{"compound": "In3PAsSb", "space_group": "Pm, No. 6", "system": "uniaxial ε_[100] = -3.6%, ε_⊥ = 0", "method": "SCAN", "remark": "doubtful", "imaginary part of the refractive index at 589 nm": 1.078}
{"compound": "TiSn4S4Se6", "space_group": "P3m1, No. 156", "method": "r2SCAN+D3(BJ)", "remark": "doubtful: two programs disagree under rev-vdW-DF2", "lattice parameter c [angstrom]": 30.33}